DFT results

r²SCAN predicts that ScOsO₄ [P2₁/c] has a Néel temperature T_N of 342 K, a T_ord (mean field) of 483 K, a Curie–Weiss temperature of -434 K, an energy width of the spin-wave spectrum of 113 meV, a speed of the fastest magnons of 48 km s⁻¹ and a lowest spin-wave speed c_min of 24 km s⁻¹.
r2SCAN+rVV10 shifted to the HSE06 gap gives C₁₆H₁₃ClO₃ [P1̄] a direct absorption edge (α = 1 μm⁻¹) of 3.40 eV, a calculated absorption onset relative to the band gap of 0.10 eV, a direct absorption edge (α = 10 μm⁻¹) of 3.44 eV, an α at 589 nm (direct transitions only) of 0.00 per μm and an ideal solar cell efficiency for a 0.5 μm thick absorber with direct absorption only of 1.4 %.